crystal  space group  system  method  result
trigonal CdZnO2  P3m1  -  r2SCAN + SOC  valence-band spin splitting 0.00 meV; conduction-electron spin splitting 0.00 meV; conduction-band spin-splitting coefficient α 0.07 eV Å
orthorhombic LaTh3As4  Cmmm  -  r2SCAN+rVV10  reflectance at a wavelength of 450 nm 31 %; reflectance at a wavelength of 550 nm 25 %; reflectance at a wavelength of 633 nm 23 %; reflectance at a wavelength of 650 nm 22 %
ScZrZn17  R3m  -  DFT (r2SCAN)  single-crystal elastic constant C11 193 GPa; single-crystal elastic constant C12 66.4 GPa; single-crystal elastic constant C13 55.8 GPa; single-crystal elastic constant C33 201 GPa; single-crystal elastic constant C44 65.2 GPa; single-crystal elastic constant C14 -2.1 GPa
tetragonal EuPdPtAl2  P4/nmm  -  DFT (r2SCAN)  plasma frequency ωp 3.77 eV; Fermi-surface rms average of vF 3.92 ×10⁵ m/s; resistivity–mean free path product (ρλ) 14.9 ×10⁻¹⁶ Ω m²; lowest free-carrier plasma energy 3.06 eV; maximum Drude plasma frequency 4.08 eV; product of resistivity and electron mean free path along the most favourable axis 12.3 ×10⁻¹⁶ Ω m²
tetragonal silver tetrathiotungstate  P-42m  -  r2SCAN+rVV10  electron band mass 1.30 m₀
monoclinic Y4AlTeSe2  P2/m  -  r2SCAN+rVV10  Y 4d electron count per atom (filled states) 2.1; Y 4d-band center vs. EF (occupied states) -2.99 eV; Al 3p electron count per atom (filled states) 2.5; Al 3p-band center vs. EF (occupied states) -1.28 eV; Te 5s electron count per atom (filled states) 1.6; Te 5s-band center vs. EF (occupied states) -12.67 eV
orthorhombic La2AuGe3  Imm2  -  DFT (r2SCAN)  La 5d partial density of states at the Fermi level per eV per La atom 0.89; La 4f partial density of states at the Fermi level per eV per La atom 0.089; Au 5d partial density of states at the Fermi level per eV per Au atom 0.086; Ge 4s partial density of states at the Fermi level per eV per Ge atom 0.053; Ge 4p partial density of states at the Fermi level per eV per Ge atom 0.23
trigonal BaMgAg2In2  P-3m1  -  DFT (r2SCAN)  average Bader volume of Ba 31.2 Å^3; average Bader volume of Mg 7.4 Å^3; average Bader volume of Ag 29.4 Å^3; average Bader volume of In 31.2 Å^3
trigonal TlPbYCl6  P-31c  -  hybrid DFT (HSE06)  calculated band gap 4.98 eV
monoclinic Rh2SbTe3  Pm  -  DFT (r2SCAN)  plasma frequency ωp 3.13 eV; Fermi-surface rms average of vF 4.42 ×10⁵ m/s; resistivity–mean free path product (ρλ) 24.0 ×10⁻¹⁶ Ω m²; lowest free-carrier plasma energy 2.78 eV; maximum Drude plasma frequency 3.38 eV; product of resistivity and electron mean free path along the most favourable axis 21.4 ×10⁻¹⁶ Ω m²
anti-Ruddlesden–Popper Ba4As2O  I4/mmm  -  r2SCAN+rVV10 shifted to the HSE06 gap  calculated absorption threshold measured from the band-gap energy 0.03 eV; threshold energy for direct absorption of 10 per micrometer 2.37 eV; α_dir(589 nm) 7.7 per μm; maximum theoretical PV efficiency for a 0.5-micrometer-thick absorber (direct absorption only) 31.4 %
Sr2MgIr3Ga4  P-4m2  193Ir Mössbauer spectrum  DFT (r2SCAN)  average isomer shift relative to Ir metal 0.87 mm/s